We ran PBE on ordered Mg0.25Zn0.75O in #156 ((0001) plane strained biaxially by +2.4%) and found that its V/N is 12.6 Å³/atom.
When NbWC2 in Pmmm (at 3 GPa) is calculated with LDA, the V/N is 11.2 Å³/atom.